DFT results

DFT-r2SCAN predicts that Gd5Lu3O12 (No. 24) has an average Bader volume per Gd atom of 15.2 Å³, an average Bader volume per Lu atom of 12.5 Å³ and an average Bader volume per O atom of 15.6 Å³.

DFT-r2SCAN predicts that Ca2Ti2O5Se2 (No. 12) has an average Bader volume per Ca atom of 11.8 Å³, an average Bader volume per Ti atom of 7.7 Å³, an average Bader volume per O atom of 15.3 Å³ and an average Bader volume per Se atom of 29.4 Å³.

DFT-r2SCAN gives L12 ZrIr3 (Pm-3m) an average Bader volume per Zr atom of 10.9 Å³ and an average Bader volume per Ir atom of 17.0 Å³.

r2SCAN+rVV10 predicts that C7H7NO5U (No. 2) has an average Bader volume per N atom of 13.1 Å³, an average Bader volume per H atom of 5.6 Å³, an average Bader volume per U atom of 14.6 Å³, an average Bader volume per C atom of 9.1 Å³ and an average Bader volume per O atom of 16.1 Å³.

DFT-r2SCAN gives Ti2Ir3Ga2 (No. 166) an average Bader volume per Ti atom of 9.2 Å³, an average Bader volume per Ir atom of 21.3 Å³ and an average Bader volume per Ga atom of 13.8 Å³.

DFT-r2SCAN predicts that Y2Rh3Zn (No. 194) has an average Bader volume per Y atom of 15.0 Å³, an average Bader volume per Rh atom of 20.8 Å³ and an average Bader volume per Zn atom of 13.7 Å³.

DFT-r2SCAN gives BaCu8As4 (No. 87) an average Bader volume per Ba atom of 26.7 Å³, an average Bader volume per Cu atom of 12.6 Å³ and an average Bader volume per As atom of 21.6 Å³.

DFT-r2SCAN gives MgHf2Ga9 (P4/mmm) an average Bader volume per Mg atom of 5.9 Å³, an average Bader volume per Hf atom of 15.0 Å³ and an average Bader volume per Ga atom of 18.7 Å³.

DFT-r2SCAN gives Y2RuZn16 (No. 160) an average Bader volume per Y atom of 16.4 Å³, an average Bader volume per Ru atom of 18.6 Å³ and an average Bader volume per Zn atom of 15.1 Å³.

DFT-r2SCAN gives Sc6Sn5 (No. 72) an average Bader volume per Sc atom of 13.0 Å³ and an average Bader volume per Sn atom of 35.9 Å³.

DFT-r2SCAN predicts that SrWN3 (No. 1) has an average Bader volume per Sr atom of 16.8 Å³, an average Bader volume per W atom of 11.5 Å³ and an average Bader volume per N atom of 14.5 Å³.

DFT-r2SCAN predicts that BaCuSn2 (No. 65) has an average Bader volume per Ba atom of 28.0 Å³, an average Bader volume per Cu atom of 18.1 Å³ and an average Bader volume per Sn atom of 32.4 Å³.

DFT-r2SCAN predicts that Cr3Se2S2 (No. 12) has an average Bader volume per Cr atom of 10.6 Å³, an average Bader volume per Se atom of 26.0 Å³ and an average Bader volume per S atom of 22.7 Å³.

DFT-r2SCAN predicts that cesium-I has an average Bader volume per Cs atom of 120.2 Å³.

DFT-r2SCAN gives MgNbZnIn (No. 47) an average Bader volume per Mg atom of 5.9 Å³, an average Bader volume per Nb atom of 21.2 Å³, an average Bader volume per Zn atom of 19.9 Å³ and an average Bader volume per In atom of 24.8 Å³.

DFT-r2SCAN predicts that PdCrPaO6 (P-31c) has an average Bader volume per Pd atom of 11.2 Å³, an average Bader volume per Cr atom of 7.8 Å³, an average Bader volume per Pa atom of 15.2 Å³ and an average Bader volume per O atom of 11.6 Å³.